DFT results

aqueous conversion of [Ag(NH2OH)(H2O)3]⁺ (roughly seesaw, singlet, ligand bound by 1 amine N, protonated at O on N) to [Ag(NH2OH)(H2O)2]⁺ (T-shaped, singlet, ligand bound by 1 amine N, protonated at O on N), balanced by liquid water; ligand, in any protonation state: hydroxylamine; ωB97M-V/SMD//B3LYP-D4 with no outer waters (remark: not checked against measurements); Gibbs energy change under standard-state conditions at 25 °C: -0.6 kJ/mol
H/4H-SiC(0001) at a coverage of one H on every surface Si site, etch step F2(g) → F (on the site's neighbour H) + F (on the site's own Si), with the surface's Si-H parted, which frees HF (the first reaction of F2 near the Si-C back bond of (*C)3SiH), 0.98 nm² slab model; r2SCAN+rVV10 (remark: on the hexagonally stacked one of this polytype's two terraces); ZPE(product) − ZPE(separated reactants): 0.09 eV
Ru (P63/mmc), in uniaxial strain normal to (11-20), lateral lattice held; r2SCAN (remark: past the first instability in r2SCAN); true stress σ at a tensile strain of 12%: 40.9 GPa; true stress σ at a tensile strain of 15%: 43.9 GPa; true stress σ at a tensile strain of 18%: 45.0 GPa; true stress σ at a tensile strain of 21%: 44.7 GPa; true stress σ at a tensile strain of 24%: 43.3 GPa
the gas-phase dissociation AlH2(NCO) → AlH2 + NCO; B2GP-PLYP-D3(BJ)//ωB97X-D3(BJ) (remark: not checked against measurements); bond dissociation energy D_0: 5.44 eV
O vacancy with two H inside, in amorphous InGaZnO (cation ratio In:Ga:Zn = 2:1:3); HISS (remark: a learned potential made the glass; not checked against measurements; a larger cell would probably lower r2SCAN's barrier at some sites); site-to-site spread (one standard deviation) of the lowest elementary-hop barrier from two metal-coordinated H to one metal-coordinated H plus a hydroxyl in the 0 charge state: 0.39 eV
Y-O bond breaking by H3PO4(aq) in Y2O3 modeled as an Y(OH)F(H2O)-OY(OH)2(H2O) cluster, 3 additional explicit water molecules, 1 M etchant, pathway in which the metal first binds the incoming group; PBE0-D3(BJ)/SMD//B3LYP-D4 (remark: this method missed its lab check; the vibrations don't confirm a saddle; the metal has fewer neighbors than in many solids, so may react far more easily than its film; the metal may hold too few waters; ωB97M-V's barriers on metals are below measured ones; forms with a further bridge, which can be much lower, were left out); effective activation Gibbs energy at 25 °C (maximum rise above the lowest preceding minimum, reactants included): 30.9 kJ/mol; log10 of the pseudo-first-order Eyring rate constant per bond in s⁻¹ at 25 °C and 1 mol/L etchant: 7.4
gaseous ZrOCl⁺, singlet, cation of: chlorooxozirconium; ωB97X-D3(BJ); q_Hirshfeld(Zr): 1.39 e; q_Hirshfeld(O): -0.33 e; q_Hirshfeld(Cl): -0.07 e
reaction Rh(C2H4)2Cp(g) + 2 Al(CH3)3(g) → RhAl(s) + AlCp(g) + 3/2 CH2CHCCH(g) + 2 C2H4(g) + 6 H2(g); CCSD(T) with measured sublimation enthalpies and rev-vdW-DF2's formation energy of the solid; enthalpy of reaction at 298 K: 4.54 eV
gas-phase reaction Sn(iBu)Cl3 → SnHCl3 + Me2C=CH2; ωB97M(2)//PBE0-D3(BJ) (remark: not checked against measurements); single-step barrier height in enthalpy at 298 K: 266.5 kJ/mol
Si–C cleavage reaction of SiF3-CH2SiH3 (a cluster modeling SiC or SiCO) with HF in water, associative attack at 1 molar etchant, with 3 more water molecules included explicitly; r2SCAN-D4/SMD//B3LYP-D4 (remark: this method missed its lab check); Gibbs free energy of the reactant complex relative to the separated reactants at 25 °C: 28.9 kJ/mol; relative Gibbs energy of TS1 (Si-F bond forming and H transfer, 25 °C, separated reactants taken as zero): 36.6 kJ/mol; Gibbs free energy of the intermediate (adduct) relative to the separated reactants at 25 °C: 12.3 kJ/mol; Gibbs energy of the second transition state relative to the separated reactants (Si-O forms, Si-C breaks and 2 H transfers, 25 °C): 126.0 kJ/mol; Gibbs free energy of the product complex relative to the separated reactants at 25 °C: -71.4 kJ/mol
Cr-doped polar orthorhombic Hf0.5Zr0.5O2 (Pca2₁) with Cr on 6.25% of cation sites and charge-compensating vacancies on 1.56% of O sites, zero external stress, one special quasi-random Hf15Zr15Cr2O63 cell, domain-wall-free switching with interchange of the spacer and polar layers; HSE06 on r2SCAN+rVV10 geometries (remark: the band's highest image may be no saddle; another path to the same state is lower); calculated VBM–CBM gap (at the transition state): 3.64 eV
Hf0.5Zr0.5O2 in the polar orthorhombic phase (space group Pca2_1, No. 29) with uncompensated V_O on 3.12% of O sites, unstressed, one Hf16Zr16O62 SQS, uniform polarization inversion, polar → tetragonal → reversed polar; LDA (remark: not checked against measurements); ferroelectric switching energy barrier: 60.9 meV per formula unit; energy of the switched state relative to the initial state, with the dopant sites unchanged: 0.7 meV per formula unit; spontaneous polarisation along c, taken as half the switched charge: 59.1 μC/cm2